When the (100) surface plane of orthorhombic intermetallic La2Ir2Cu in Immm (8.6 Å thick) is calculated with BEEF-vdW (remark: doubtful: it includes the strain energy of another functional's geometry), the specific surface energy is 1.09 J/m^2.
We ran r2SCAN+SOC on the point defect Sb(Si) (site 2 of 2) in orthorhombic Ti10Ge3Si3 in Amm2 (1 in every 6 substituted) (remark: doubtful: it includes the strain energy of another functional's geometry) and found that its energy of substitution is 0.82 eV.
We ran r2SCAN+rVV10 on the point defect Mn(Rh)^× (8-fold site) in tetragonal Ti2MnRh2CuGa2 in P-4m2 (calculated in a cell of 32 atoms) and found that its DOS within ~0.4 eV of EF is 0.412 states/eV per atom.
We ran TASK on the point defect Hg(Ga) in D03 Fe3Ga in Fm-3m (1 in every 8 substituted) and found that its DOS within ~0.4 eV of EF is 0.657 states/eV per atom, its spin polarisation near the Fermi level is -61.25 %, its net magnetic moment of the simulation cell (spin only) is 66.94 μ_B and its maximum atom-resolved spin moment is 2.932 μ_B.
When a (100) slab of intermetallic Pd4Au4Ag (thickness: approx. 8 Å, indexing: ordered cell) is calculated with SCAN+rVV10, the work function Φ is 5.30 eV.
We ran HSE06 on monoclinic intermetallic Cs3RbAg2Bi2 in Pm and found that its calculated largest eigenvalue gap in the neighborhood of the Fermi level is 1.229 eV and its calculated energy gap between occupied and unoccupied states is 1.229 eV.
We ran BEEF-vdW on the point defect Br(O) in tausonite (STO) (1 in every 24 substituted) (remark: doubtful: it includes the strain energy of another functional's geometry) and found that its energy of substitution is 5.62 eV.
When the point defect V(Sc)^× (site 2 of 4) in tetragonal Sc5Al3N8 (scandium aluminum nitride) in P-4 (calculated in a cell of 32 atoms) is calculated with rMS-RPBEl, the net magnetic moment of the simulation cell (spin only) is 0.999 μ_B and the maximum atom-resolved spin moment is 0.155 μ_B.